DFT results

Calculations on SrCo<sub>2</sub>O<sub>4</sub> (P2<sub>1</sub>/m) with r²SCAN+U yield a bulk modulus of 156 GPa. Calculations on vacancy-ordered double perovskite Cs<sub>2</sub>PdBr<sub>6</sub> with a calculation of effective masses (r²SCAN on HSE06+D3's structure, without spin-orbit coupling) yield a mean hole mass of 1.64 mₑ, a density-of-states mass of the electrons of 1.13 mₑ, an electron mass in the lightest direction of 0.57 mₑ, an electron mass in the heaviest direction of 0.57 mₑ, an electrons' distance to the next band at their edge of 1.02 eV and a density-of-states mass of the holes of 6.13 mₑ. Calculations on NaScO<sub>2</sub> (Cmme) (gap: G0W0) with the Bethe-Salpeter equation (on r²SCAN's bands) yield a binding energy of the lowest singlet exciton by the Bethe-Salpeter equation of 0.829 eV, a height of the first bright exciton above the lowest singlet of 274 meV, a separation of the lowest singlet from the first that isn't dark of 0.000 meV, a total oscillator strength of the first bright exciton of 0.31 per nm³, a best-polarised oscillator strength of the first bright exciton of 0.9 per nm³ and a height of the lowest singlet exciton above the lowest triplet of 41.1 meV. Calculations on ordered Ba<sub>0.5</sub>Sr<sub>0.5</sub>Bi (Pmma) with r²SCAN, from the optical spectrum yield a plasma energy of the free electrons of 3.92 eV. With r²SCAN, static, by perturbation theory, we obtain for KTaO<sub>2</sub>(OH)<sub>2</sub> (Ama2) a powder's static d of 4.70 pm/V and a static d for like polarisations in the best direction of 7.93 pm/V. Calculations on TiMo (Cmmm) with PBE yield a density of 7.48 g/cm³, an energy above competing phases of 13 meV/atom, a cohesive energy of 5.87 eV/atom and a states at Fermi level of 1.20 per eV per atom. Calculations on NbSiSb (P4/nmm) with rev-vdW-DF2 yield a volume of 18 Å³/atom. Calculations on Tl<sub>2</sub>Sn<sub>2</sub>Po<sub>3</sub> (R-3m) with vdW-DF-cx yield a net magnetic moment of 0.0 μB/atom. With r²SCAN+rVV10, we obtain for K<sub>2</sub>SiAs<sub>2</sub> (Ibam) a formation energy of -0.6 eV/atom. Calculations on stannite Cu<sub>2</sub>HgSiTe<sub>4</sub> with HSE06 yield a volume of 28 Å³/atom. With r2SCAN, we obtain for NaHSe (R3m) a density of 2.95 g/cm³, an energy above competing phases of -41 meV/atom and a cohesive energy of 2.69 eV/atom. Calculations on chalcopyrite ZnGeAs<sub>2</sub> with r²SCAN+rVV10 yield a formation energy of -0.2 eV/atom. As measured, it has a formation enthalpy of -73.2 kJ/mol.